compound  system  theory  remark  infrared intensity (per cell, summed over both in-plane directions) [km/mol]
alpha-cristobalite SiO$_{2}$ (101) surface carrying 4.9 × 10¹⁴ single silanols/cm²  band of the O-H stretch of weakly hydrogen-bonded OH bonded to Si (the higher in wavenumber of 2 such; one mode per cell) at the reacting site after the step O-Hf(C5H5)(OH)2* + H2O → O-Hf(OH)3* + CpH (earlier: HfCp(NMe2)3 binds at O-H and loses NMe2 as HNMe2, then H2O replaces the grafted group's NMe2 with OH, releasing HNMe2 (twice)), cell covering 1.6 square nanometres  PBEsol  not checked against measurements; the product may have lower forms; rough, from few k-points  430